Simulation summary

r²SCAN with HSE06 band edges gives the largely disordered WY/a-HfO₂ interface, interfacial oxygen 2 nm⁻² (remark: a learned potential made the glass; doubtful) a hole injection barrier of 4.523 eV.

r²SCAN+rVV10 predicts that Fm-3m TbTe(100) on P63/mmc Na3As(0001) has a minimum interfacial distance of 2.86 angstrom and an interfacial dipole energy of 1.63 eV.

r²SCAN+rVV10 with HSE06 band edges gives the KBr(100)/MgO(100) interface a valence-band offset (film minus the substrate) of -0.23 eV and a conduction-band offset (film minus the substrate) of -1.41 eV.

r²SCAN+rVV10 predicts that the N-terminated MoN(112̄0)/CuPd(110) interface has a separation work of 2.06 J/m2, a work of adhesion W_ad (at most 2γ_metal) of 2.06 J/m2, a contact angle (CA) of 87 degrees and an equilibrium interfacial distance d_0 of 1.00 angstrom.

r²SCAN+rVV10 with HSE06 band edges gives the LiCl(001)/Ru(0001) interface an electron injection barrier of 3.62 eV.

r²SCAN+rVV10 predicts that Cr₃C₂(001) on top of LaP(100) has a minimum interfacial distance of 2.27 angstrom and an interfacial dipole energy of 1.42 eV.

r²SCAN with HSE06 band edges gives the crystalline Re/a-HfSiO₄ interface, interfacial oxygen 7 nm⁻² (remark: a learned potential made the glass; doubtful) a hole injection barrier of 3.883 eV.

r²SCAN+rVV10 with HSE06 band edges gives the cubic C(110)/NbO₂(100) interface a valence-band offset (film minus the substrate) of 0.61 eV and a conduction-band offset (film minus the substrate) of 4.40 eV.

r²SCAN+rVV10 with HSE06 band edges gives the Sb₂TeSe₂(0001)/monoclinic HfZrO₄(001) [ferroelectric hafnia (100)] interface a valence-band offset (film minus the substrate) of 3.13 eV and a conduction-band offset (film minus the substrate) of -2.09 eV.

r²SCAN+rVV10 with HSE06 band edges gives Pca21 HfO2(100) on P-1 HfZrO4(001) [baddeleyite (001)] a valence-band offset (film minus the substrate) of -0.12 eV and a conduction-band offset (film minus the substrate) of 0.55 eV.

HSE06 gives B_Si at the TiSi(010)/Si(110) interface (1.59 × 10¹⁴ atoms per square centimeter) (remark: the contact is strongly strained; an idealized interface; the same calculation in r2SCAN failed its lab check) an energy of the substitutional solute deep inside the Si region, relative to the primary interface site of 1.48 eV, a solute energy relative to the main interface site (Si site, third atomic layer on the Si side) of 0.83 eV, an energy with respect to the main interfacial site when replacing silicon in the first atomic layer of TiSi of 0.00 eV and a substitutional impurity energy on the silicon site in the bulk region of TiSi, referenced to the principal interface site of 0.57 eV.

r²SCAN+rVV10 with HSE06 band edges predicts that the GaP(100)/ZnGeAs₂(100) interface, coincidence cell 3 (remark: not checked against measurements) has a valence-band offset (film minus the substrate) of -0.61 eV and a conduction-band offset (film minus the substrate) of 0.58 eV.